Computed values

Within PBEsol ΔSCF on r2SCAN+rVV10 geometries, a surface Ru atom (bonded to H, 6 Al and 4 Ru, and to Si of the adsorbate; 0.1 Å above the adsorbate-free surface's top heavy atom; one of 4 alike) beside reacted Si2H6 (split into 2 × SiH (on Ru) and 4 × H (on Ru)) on bare RuAl(110) (coverage 1.00 per nm²) (remark: its lab check passed, but had no case like this; other products may be lower) is found to have a core-level Ru 3d5/2 binding-energy shift (relative to the substrate's own line) of 0.33 eV.